First-principles data

compound	space group	theory	distance to the convex hull [meV per atom]	cohesive energy of the solid [eV atom⁻¹]	ρ_calc [g cm⁻³]	formation enthalpy with spin-orbit coupling [eV atom⁻¹]
AcAgO6Se2	R-3, No. 148	r²SCAN	77	4.40	5.92	-1.544